DFT results

Ta(HI)(NH)/ε-TaN(10-11) (N-terminated surface) | rev-vdW-DF2 | shortest Ta-N distance (adsorbate Ta, surface N) 2.04 Å | shortest Ta-Ta bond length at the adsorbate/surface interface 2.75 Å | shortest N-Ta distance (adsorbate N, surface Ta) 2.15 Å | intramolecular Ta–I bond length of the adsorbed species 2.80 Å | intramolecular I–H bond length of the adsorbed species 1.76 Å | intramolecular Ta–N bond length of the adsorbed species 2.03 Å